First-principles data

Crystal, Symmetry, Theory, Remark, Formation enthalpy [eV/atom]
HfGeO4, C2/m, SCAN, doubtful: it includes the strain energy of another functional's geometry, -2.77